First-principles data

isolated P⁰–Rh⁰ atom pair, lowest-lying state found, unrestricted orbitals | scalar-relativistic r2SCAN | expectation value of S² (1.8 Å apart): 0.00 | expectation value of S² (2 Å apart): 2.01
m-zirconia, Hf_Zr-H_i pair, q = -1, point group C1 | HSE06 at r2SCAN's lattice | mean distance from H to 2 Zr neighbours (for the defect's H): 2.016 Å
bare Cu(111), reaction MeSO3H → CH3O3S* + H* (by C-H scission; MeSO3H = methanesulfonic acid), 0.88 nm² cell | rev-vdW-DF2//r2SCAN+rVV10 (remark: not checked against measurements) | reaction energy (from the separated reactants to the adsorbed products, with the surface annealed): 0.06 eV
the third transition state in the aqueous cleavage of the Si-N bond of Si(NH2)2F-NHSiH3 (a cluster model of silicon nitride) by acetic acid, 3 further explicit waters, etchant at 1 mol/L, associative path; at this point: 2 H transfers | B3LYP-D4/C-PCM | Si-N distance (bond to the leaving group): 1.729 Å | magnitude of the imaginary frequency: 129 cm-1
splitting of surface-bound SiBrCl2 into surface-bound SiBrCl and one chlorine adatom on the silicon/titanium-terminated (131) face of C54 TiSi2 (a-axis shortest, c-axis longest) | RPBE//rev-vdW-DF2 | activation barrier from the adsorbed reactant: 0.17 eV
gaseous Ga(OSiH3), name: (siloxo)gallium | ωB97M-V//ωB97X-D3(BJ) (remark: more diffuse functions might bind the anion more; the ion is at best metastable) | Ga 4p share of the extra electron's orbital in the relaxed anion: 95 % | root-mean-square radius of the extra electron's orbital in the relaxed anion: 2.8 Å
subsurface interstitial N under the Ru(0001) surface, 1.7 N atoms/nm², most stable site up to 2.15 Å deep | BEEF-vdW on rescaled rev-vdW-DF2 geometries (remark: the same calculation in rev-vdW-DF2 missed its lab check on pure metals) | absorption energy (N taken from gaseous NH3 minus 3/2 H2, negative if exothermic): 2.03 eV | energy relative to N on the surface: 2.20 eV
gas-phase dissociation Te(iPr)Cl⁻ → Te(iPr) + Cl⁻ | ωB97M-V//ωB97X-D3(BJ) (remark: not checked against measurements; a structure keeps a stray imaginary mode) | dissociation energy at 0 K: 0.60 eV
pristine Mo(110), reaction Hf(NMe2)4 → C8H23HfN4* + H* (by C-H scission; Hf(NMe2)4 = tetrakis(dimethylamido)hafnium) at a full inhibitor layer of 3-hexyne (bound by hexyne → C6H9* + ½ H2; 3.3 per nm²), 1.54 nm² supercell | r2SCAN+rVV10 | Bader charge of the reacting Mo atom at the transition state: 0.16 e | Bader charge of the reacting C atom at the transition state: 0.40 e | Bader charge of the reacting H atom at the transition state: -0.27 e
Al7BN8 (Cm), Zn on B's site, an ordered alloy | HSE06 hybrid DFT (remark: not checked against measurements) | zero phonon line (electron capture at charge 0): 4.50 eV | relaxation energy (electron capture at charge 0): 0.65 eV | mean phonon energy (electron capture at charge 0): 77 meV | lower bound on the Huang Rhys factor (electron capture at charge 0): 8.5 | classical barrier to nonradiative capture (electron capture at charge 0): 5.68 eV | emission peak if radiative (electron capture at charge 0): 3.85 eV
single Ti adatom on clean Si(100)-p(2×2) with buckled dimers | rev-vdW-DF2 (remark: the same calculation in r2SCAN+rVV10 missed its lab check on metal adatoms) | adsorption energy from the free atom (negative if bound): -5.411 eV
beta-gallium oxide, N_i, total spin moment of 1 μB in the +4 charge state and 0 μB in the +3 charge state | HSE06 hybrid DFT (remark: the same atoms are lower as another defect; such barriers missed their lab check, and real ones can be far lower) | classical capture barrier from the configuration-coordinate curves (electron capture at charge +4): 0.51 eV
gallium nitride (F-43m), (111) CTB, twinned by rotation, polarity preserved | r2SCAN meta-GGA (remark: not checked against measurements) | fault energy: -27.3 mJ/m² | fault energy before relaxation: -27.1 mJ/m²
solid Sn(OCH2tBu)2, molecules joined by long bonds, space group P1, 2 formula units per primitive cell | PBE0-D4//rev-vdW-DF2 (remark: the same calculation in rev-vdW-DF2 missed its lab check on differences between like compounds; the molecule's bonding changes as it leaves the crystal) | static sublimation energy (no vibrations): 166.7 kJ/mol | sublimation enthalpy at 298 K: 162.8 kJ/mol | D4 dispersion part of the static sublimation energy: 102.5 kJ/mol
amorphous SiO2 with 1.4 free OH per nm², etch step (*O)2SiF2 + HCl(g) → (*O)SiClF2 + *OH (HCl breaking the Si-O back bond; once the site has reacted with 1 HF), at the Si that starts bonded to F at 1.58, F at 1.58, O at 1.59 and O at 1.60 Å, whose 1.60 Å bond breaks, 1.45 nm² cell | HSE06-D3(BJ)//r2SCAN+rVV10 with a ωB97M-V cluster correction (remark: r2SCAN+rVV10 missed its lab check on barriers; one patch of a glass that a learned potential made; one site of one small amorphous model; the surface is metastable, as it has a lower form) | activation barrier (from the adsorbed state): 1.29 eV | transition-state energy (relative to the separated reactants): 0.95 eV | reverse barrier: 0.76 eV | overall barrier (largest rise from any state to a later one): 1.29 eV
KHg2-type SrAl2, r²SCAN meta-GGA geometry, axes labelled b, c, a from longest to shortest | DFT (PBEsol) | ballistic conductance per area (across the (001) plane): 0.178 ×10¹⁵ S/m² | ballistic conductance per area (across the (100) plane): 0.225 ×10¹⁵ S/m² | ballistic conductance per area (across the (010) plane): 0.149 ×10¹⁵ S/m² | ballistic conductance per area (across the (110) plane): 0.212 ×10¹⁵ S/m² | ballistic conductance per area (across the (101) plane): 0.220 ×10¹⁵ S/m² | ballistic conductance per area (across the (011) plane): 0.172 ×10¹⁵ S/m²
amorphous In-Ga-Zn oxide (In:Ga:Zn = 1:3:6), O atom (bonded to 1 In, 1 Ga and 1 Zn; 2.72 Å from the defect) at interstitial H (charge -1; as H on metal; nearest metals Ga at 1.6 Å, Zn at 2.0 Å, Zn at 2.1 Å, Zn at 3.2 Å and Zn at 3.3 Å) | HSE06 on r2SCAN geometries (remark: such values missed their lab check; a learned potential made the glass; usually not the lowest form at this charge) | quadrupole coupling C_Q of ¹⁷O: 4.16 MHz
amorphous multicomponent oxide with In, Ga and Zn cations in a mole ratio of 3:1:2, Zn atom (neighbours O at 1.85, 1.87 and 1.99 Å; nearest metal Zn at 3.10 Å; 1.89 Å from the defect) at an O vacancy (charge +2; the missing O was bonded to 3 In and 1 Zn; nearest metals Zn at 1.9 Å, In at 2.3 Å, In at 2.4 Å, In at 2.6 Å and In at 3.4 Å) | HSE06 on r2SCAN geometries (remark: such values missed their lab check; a learned potential made the glass; includes a lasting rearrangement of the glass) | quadrupole coupling C_Q of ⁶⁷Zn: 49.9 MHz | field-gradient asymmetry η: 0.72
the reactant complex of the gas-phase silylation Ti(N(CH3)2)4 + SiH4 → Ti(N(CH3)2)3(SiH3) + HN(CH3)2, singlet | ωB97M-V//ωB97X-D3(BJ) (remark: not checked against measurements) | enthalpy at 298 K relative to the separated reactants: -10.5 kJ/mol
Ge (Fd-3m) with P on 0.781% of the Ge sites (3.4×10²⁰ cm⁻³), periodic array of neutral dopants, at the undoped r2SCAN lattice, no spin-orbit coupling, conduction band edge taken at L | r2SCAN meta-GGA (remark: not checked against measurements) | number of free electrons per dopant: 1
gas-phase ligand-exchange reaction B(CH3)3 + BH3 → BH(CH3)2 + BH2CH3 | CCSD(T)//ωB97X-D3(BJ) (remark: not checked against measurements) | reaction enthalpy at 298 K: -1.3 kJ/mol
bare Pt(111), one impact of a neutral 14.3 eV Xe atom, incident at 45° from the normal, on a line that passes 1.69 Å from Pt at the top and 0.41 Å from Pt at the top, slab at 0 K, at the moment of the greatest force on the projectile | RPBE on r2SCAN geometries (remark: not checked against measurements; one trajectory, not a mean) | potential energy (relative to the slab at rest and the projectile far away): 4.55 eV
freestanding Hf0.5Zr0.5O2 membrane with (111) faces and 3 cation layers, derived from the polar oIII polymorph (Pca2_1), P ∥ c, alt. Hf/Zr planes, 1×2 cell, 1 O²⁻ per 91 Å² relocated from (−) face to (+) face | r2SCAN+rVV10 (remark: not checked against measurements) | polar displacement in the film's middle as a share of the bulk's (along the bulk's direction): 91 % | polar displacement of the cations relative to the anions in the film's middle (in-plane magnitude): 0.214 Å | polar displacement of the cations relative to the anions in the film's middle (toward the positive face): 0.152 Å
fluorinated alpha-Al2O3(0001), 15.3 F/nm², ligand transfer F* + SiCl4 → Cl* + SiFCl3, which hands Cl to a top Al atom (originally bonded to 3 O and 3 F; already with 1 Cl in place of as many F), 1.37 nm² surface cell | RPBE//r2SCAN+rVV10 (remark: not checked against measurements; a surface atom is also pulled from its site; the product has a lower form) | reaction energy (from the separated reactants to the separated products): 0.79 eV | desorption energy of the gaseous product: -0.24 eV
a-In-Zn-O (cation ratio In:Zn = 1:2), 12 O atoms (those within 4 Å of the defect) at an O vacancy holding one H (charge +1; as H on metal; the missing O was bonded to 1 In and 3 Zn; nearest metals Zn at 1.6 Å, Zn at 2.3 Å, In at 2.3 Å, Zn at 2.9 Å and Zn at 3.6 Å) | r2SCAN meta-GGA (remark: not checked against measurements; a learned potential made the glass; includes a lasting rearrangement of the glass; without the cell's charged background, about 0.2 eV higher per unit of positive charge) | mean initial-state O 1s binding-energy shift (relative to the same atoms without the defect): -0.08 eV
a-Ga-Zn-O (cation ratio Ga:Zn = 1:1), Ga atom (neighbours O at 1.77, 1.80 and 1.81 Å; nearest metal Zn at 2.93 Å; 2.48 Å from the defect) at an O vacancy (charge +2; the missing O was bonded to 1 Ga and 3 Zn; nearest metals Ga at 2.5 Å, Zn at 2.6 Å, Zn at 2.7 Å, Zn at 2.8 Å and Ga at 3.6 Å) | HSE06 on r2SCAN geometries (remark: such values missed their lab check; a learned potential made the glass; includes a lasting rearrangement of the glass) | quadrupole coupling C_Q of ⁷¹Ga: 61.8 MHz | field-gradient asymmetry η: 0.20
Al(N(CH3)2)I2* → Al(N(CH3)2)I* + I* on the Al-terminated Al3Ti(110) surface | optB88-vdW//rev-vdW-DF2 (remark: this method puts whole depositions too far uphill) | reaction energy (each species adsorbed separately): 0.04 eV
C15 LaRh2, DFT-r2SCAN optimised crystal structure | r2SCAN + SOC | mean Fermi velocity: 4.69 ×10⁵ m/s
YAG (YAG), Si_O | HSE06 hybrid DFT | distance from the Si atom to its nearest neighbour, O (charge +6): 1.64 Å | displacement of the Si atom from the lattice site (charge +6): 2.40 Å | distance from the Si atom to its nearest neighbour, O (charge +4): 1.68 Å | displacement of the Si atom from the lattice site (charge +4): 1.59 Å | distance from the Si atom to its nearest neighbour, O (charge +2): 1.70 Å | displacement of the Si atom from the lattice site (charge +2): 1.35 Å
a-In-Ga-O (cation ratio In:Ga = 1:2), O atom (bonded to 2 In and 1 Ga; 2.92 Å from the defect) at interstitial H (charge +1; as a hydroxyl; nearest metals Ga at 2.3 Å, In at 2.5 Å, Ga at 2.7 Å, Ga at 2.8 Å and In at 3.1 Å) | r2SCAN meta-GGA (remark: not checked against measurements; a learned potential made the glass; without the cell's charged background, about 0.2 eV higher per unit of positive charge; with the core hole its sign may differ) | initial-state O 1s binding-energy shift (relative to its element's mean in the defect-free film): 0.07 eV | initial-state O 1s binding-energy shift (relative to the same atom without the defect): 0.00 eV
a-HfF4, top Hf atom (originally bonded to 6 F) carrying 2 NH3, 1.39 nm² surface cell | r2SCAN+rVV10 (remark: one site of one small amorphous model) | Bader charge of the Hf atom: 2.84 e | total Bader charge of the ligands: 0.29 e | outward displacement of the Hf atom: -0.05 Å | length of the Hf atom's shortest bond to the surface: 2.05 Å | number of the Hf atom's remaining bonds to the surface: 4
aqueous [Ru(NH3)6]²⁺, octahedral, singlet | B3LYP-D4/C-PCM with no outer waters | N-H bond length of the most positive H: 1.024 Å | zero-point energy: 611.9 kJ/mol | harmonic wavenumber of the symmetric stretch of the bonds to Ru: 417 cm-1 | coordination number of Ru: 6